{"formula": "Na3LiPt4As4S8", "sg": "P1", "xc": "rev-vdW-DF2", "remark": "with spin-orbit coupling", "E_hull (compound itself excluded from the hull) [meV per atom]": 52}
{"formula": "KBa3Ag4", "sg": "Pmm2", "xc": "r²SCAN+rVV10", "theoretical density [g/cm3]": 5.23, "E_coh [eV atom⁻¹]": 2.68, "DOS(E_F) [per eV per atom]": 0.687}